First-principles data

ordered Li0.5Na0.5AgI2 [I-42m] was studied in GGA-PBEsol, where its bulk modulus equals 20 GPa.
Within PET-OMat-S (machine-learned potential), GeI2SSr4 [P2/m] is found to have a bulk modulus of 24 GPa.
Sr2CaPt3Si6 [C2/m] was studied in GGA-PBEsol, where its bulk modulus equals 88 GPa.
BaMnSO [P21/m] was studied in GGA-PBEsol, where its bulk modulus equals 65 GPa.